DFT results

crystal, system, theory, remark, minimum Si-N separation across the interface [angstrom], minimum Si-Ta separation across the interface [angstrom], minimum W-N separation across the interface [angstrom], minimum W-Ta separation across the interface [angstrom]
coincidence interface of tetragonal WSi2(110) with Ta-terminated WC-type TaN(0001), "4:9 lattice match, 0.2° rotation, strains of 3.1% and 2.3% in TaN", r²SCAN, an idealized interface, 3.71, 2.53, 3.86, 2.58